At the DFT (r2SCAN) level, GaBAl₃N₅ (Cm) (remark: doubtful: the cell and its end members may not have kept one structure) shows an energy of mixing ΔE_mix (reference states: Ga₂Al₃N₅ and B₂Al₃N₅, both in space group Imm2) of 36.85 meV/atom.